We ran r2SCAN on EuTm2O4 [#62] (remark: 4f moments left out; the magnetic order is undecided) and found that its highest magnetic moment on any atom is 6.73 Bohr magnetons, its net magnetization is 0.00 T and its magnetic energy difference ΔE = E_other − EFM (lowest-energy other order) is 0.0 meV per magnetic atom.
When Ba4In2N [#141] is calculated with r2SCAN (remark: the magnetic order is undecided), the highest magnetic moment on any atom is 0.10 Bohr magnetons, the net magnetization is 0.04 T and the absolute spin polarisation at the Fermi level is 66 %.
We ran r2SCAN+rVV10 on GdAgBi2 [#129] and found that its highest magnetic moment on any atom is 7.11 Bohr magnetons, its net magnetization is 0.00 T, its absolute spin polarisation at the Fermi level is 0.00 % and its magnetic energy difference ΔE = E_other − EFM (lowest-energy other order) is -10 meV per magnetic atom.
We ran r2SCAN+U on ZnNi3B4O10 [P1] and found that its highest magnetic moment on any atom is 1.72 Bohr magnetons, its net magnetization is 0.00 T and its magnetic energy difference ΔE = E_other − EFM (lowest-energy other order) is -3 meV per magnetic atom.
When K2NaMnO4 [#11] is calculated with r2SCAN+U (remark: the magnetic order is undecided), the highest magnetic moment on any atom is 1.54 Bohr magnetons, the net magnetization is 0.18 T and the magnetic energy difference ΔE = E_other − EFM (lowest-energy other order) is 0.0 meV per magnetic atom.
We ran r2SCAN+U on FeIrO4 [#109] and found that its highest magnetic moment on any atom is 3.89 Bohr magnetons, its net magnetization is 0.00 T, its absolute spin polarisation at the Fermi level is 0.00 % and its magnetic energy difference ΔE = E_other − EFM (lowest-energy other order) is -44 meV per magnetic atom.
We ran r2SCAN on Sc5NiPb3 [#193] and found that its highest magnetic moment on any atom is 0.26 Bohr magnetons, its net magnetization is 0.00 T, its absolute spin polarisation at the Fermi level is 0.00 % and its magnetic energy difference ΔE = E_other − EFM (lowest-energy other order) is -6 meV per magnetic atom.
We ran r2SCAN on Sm2Fe5Co12C [#12] (remark: 4f moments left out) and found that its highest magnetic moment on any atom is 2.91 Bohr magnetons, its net magnetization is 1.50 T, its absolute spin polarisation at the Fermi level is 53 % and its magnetic energy difference ΔE = E_other − EFM (lowest-energy other order) is 77 meV per magnetic atom.